Calculations on the reaction O-H* + HfCp(NMe2)3 → O-Hf(C5H5)(NMe2)2* + HNMe2 (HfCp(NMe2)3 = (cyclopentadienyl)tris(dimethylamido)hafnium) on amorphous SiO2 with 4.1 OH per 100 Å² of surface (1.45 nm² cell, gas at 10 Pa) with transition-state theory on HSE06-D3(BJ)//r²SCAN+rVV10 (remark: r2SCAN+rVV10 missed its lab check on sticking probabilities; one patch of a glass that a learned potential made; the slab has a lower form) yield a common logarithm of the rate coefficient for the reverse process (per second) at 250 °C of 9.1 and a log10 of the reaction probability per impingement at T = 250 °C of 0.0.
With transition-state theory on r²SCAN+rVV10, we obtain for the reaction Ru(tmm)(CO)3 → Ru(tmm)(CO)2* + CO* (Ru(tmm)(CO)3 = tricarbonyl(trimethylenemethane)ruthenium) at a full inhibitor layer of N,N-dimethylaniline (bound by PhNMe2 → C8H10N* + ½ H2; 1.9 per nm²), less one molecule per cell, on clean Ru(0001) (1.57 nm² cell, gas at 10 Pa) (remark: not checked against measurements; with estimated vibrations) a common logarithm of the rate coefficient for the reverse process (per second) at 250 °C of 11.0 and a log10 of the reaction probability per impingement at T = 250 °C of 0.0.
Calculations on the reaction [C6H5S]* + HfCl4 → Cl* + [C6H5S]HfCl3 at a full inhibitor layer of benzenethiol (bound by PhSH + OH* → C6H5S* + H2O; 4.2 per nm²), less one molecule per cell, on amorphous HfO2 with 6.7 OH per nm² (1.19 nm² cell, gas at 10 Pa) with transition-state theory on HSE06-D3(BJ)//r²SCAN+rVV10 (remark: not checked against measurements; from a constrained structure, not a true saddle; in the adsorbed product the ligand only bridges to the surface; one patch of a glass that a learned potential made; the products lie above the transition state; with estimated vibrations) yield a common logarithm of the rate coefficient for the reverse process (per second) at 250 °C of 10.4.
With transition-state theory on r²SCAN+rVV10, we obtain for the reaction MoCl5 → MoCl4* + Cl* at a full inhibitor layer of 1,3-diisopropylimidazol-2-ylidene (bound by IiPr → C9H15N2* + ½ H2; 1.3 per nm²), less one molecule per cell, on clean W(110) (1.48 nm² cell, gas at 10 Pa) (remark: not checked against measurements; from a constrained structure, not a true saddle; with estimated vibrations) a common logarithm of the rate coefficient for the reverse process (per second) at 400 °C of 11.2 and a log10 of the reaction probability per impingement at T = 400 °C of 0.0.
With transition-state theory on optB88-vdW//r²SCAN+rVV10, we obtain for the reaction MoO2Cl2 → MoO2Cl* + Cl* on ZnO(0001) (wurtzite, hydroxylated, bridging OH 5.6/nm²) (1.08 nm² cell, gas at 10 Pa) (remark: r2SCAN+rVV10 missed its lab check on sticking probabilities; a higher saddle may lie on the way; a lower path may exist; other bonds change too; the polar slab has an unscreened field) a common logarithm of the rate coefficient for the reverse process (per second) at 250 °C of 10.5.
Calculations on the reaction [C4H9S]* + ZrCl4 → Cl* + [C4H9S]ZrCl3 at a full inhibitor layer of butanethiol (bound by BuSH → C4H9S* + ½ H2; 5.6 per nm²) on bare TiN(100) slab (1.78 nm² cell, gas at 10 Pa) with transition-state theory on rev-vdW-DF2//r²SCAN+rVV10 (remark: not checked against measurements; from a constrained structure, not a true saddle; in the adsorbed product the ligand only bridges to the surface; other bonds change too; the reference layer relaxed to a lower form; the top may be a constrained point on the way into the layer; with estimated vibrations) yield a common logarithm of the rate coefficient for the reverse process (per second) at 250 °C of -3.1.
Calculations on the reaction [C4H10N]H* + HfCp(NMe2)3 → [C4H10N]Hf(C5H5)(NMe2)2* + HNMe2 (HfCp(NMe2)3 = (cyclopentadienyl)tris(dimethylamido)hafnium) at a full inhibitor layer of butylamine (bound by BuNH2 → C4H11N*; 1.7 per nm²) on amorphous Si3N4 with 4.3 NH2 and 4.3 NH per nm² (1.16 nm² cell, gas at 10 Pa) with transition-state theory on HSE06-D3(BJ)//r²SCAN+rVV10 (remark: not checked against measurements; a product has no bond to the surface, and might desorb; an unconfirmed saddle; its edge-sharing tetrahedra may be unusually reactive; one patch of a glass that a learned potential made; other bonds change too; the slab has a lower form; with estimated vibrations) yield a common logarithm of the rate coefficient for the reverse process (per second) at 250 °C of 9.5.
With transition-state theory on r²SCAN+rVV10, we obtain for the reaction Hf(NEtMe)4 → C12H31HfN4* + H* (by C-H scission, with further changes of bonds; Hf(NEtMe)4 = tetrakis(ethylmethylamido)hafnium) on bare C54-phase TiSi2(001) (1.57 nm² cell, gas at 10 Pa) (remark: this method missed its lab check on sticking probabilities; other bonds change too; the slab has a lower form) a common logarithm of the rate coefficient for the reverse process (per second) at 250 °C of 9.6 and a log10 of the reaction probability per impingement at T = 250 °C of 0.0.
With transition-state theory on optB88-vdW//r²SCAN+rVV10, we obtain for the reaction CH3S* → CH3* + S* at a full inhibitor layer of methanethiol (bound by MeSH → CH3S* + ½ H2; 6.1 per nm²) on clean Cu(111) (1.48 nm² cell) (remark: r2SCAN+rVV10 missed its lab check on layers' densities and losses; other bonds change too; the products may lie far above their lowest places) a common logarithm of the rate coefficient for the reverse process (per second) at 250 °C of 6.9.
With transition-state theory on ωB97M-V//r²SCAN+rVV10, we obtain for the reaction [C5H7O2]* + HfCl4 → Cl* + [C5H7O2]HfCl3* at a full inhibitor layer of acetylacetone (enol) (bound by Hacac + OH* → C5H7O2* + H2O; 3.6 per nm²) on amorphous Al2O3 with 7.2 OH per 100 Å² of surface (1.11 nm² cell, gas at 10 Pa) (remark: not checked against measurements; a product has no bond to the surface, and might desorb; an unconfirmed saddle; one patch of a glass that a learned potential made; the slab has a lower form; with estimated vibrations) a common logarithm of the rate coefficient for the reverse process (per second) at 250 °C of -1.8.
Calculations on the reaction [C6H6N]* + MoCl5 → Cl* + [C6H6N]MoCl4 at a full inhibitor layer of aniline (bound by aniline → C6H6N* + ½ H2; 4.3 per nm²) on bare NiAl(110) slab (0.92 nm² cell, gas at 10 Pa) with transition-state theory on optB88-vdW//r²SCAN+rVV10 (remark: not checked against measurements; a lower path may exist; from a constrained structure, not a true saddle; other bonds change too; the top may be a constrained point on the way into the layer; with estimated vibrations) yield a common logarithm of the rate coefficient for the reverse process (per second) at 400 °C of -6.1.
Calculations on the reaction Mo(NMe2)4 → C8H23MoN4* + H* (by C-H scission; Mo(NMe2)4 = tetrakis(dimethylamido)molybdenum) at a full inhibitor layer of acetylacetone (enol) (bound by Hacac → C5H7O2* + ½ H2; 3.3 per nm²) on clean Mo(110) (1.54 nm² cell, gas at 10 Pa) with transition-state theory on rev-vdW-DF2//r²SCAN+rVV10 (remark: not checked against measurements; a product has no bond to the surface, and might desorb; an unconfirmed saddle; with estimated vibrations) yield a common logarithm of the rate coefficient for the reverse process (per second) at 250 °C of -0.9.